{"formula": "Ni at the Rh Σ3 (112)[1-10] symmetric tilt GB (fcc)", "case": "substituting on the most open Rh site, one solute atom per 0.71 nm²", "xc": "r2SCAN", "remark": "this method missed its lab check", "segregation energy from a substitutional site in bulk Rh (negative if bound) [eV]": 0.04}